Formula & Symmetry & Method & Density of states within about 0.2 eV of the Fermi level [states/eV per atom] & Mean Fermi velocity [10⁵ m/s] \\
\hline
HfRu2In & Fm-3m & HSE06 & 0.618 & 4.362 \\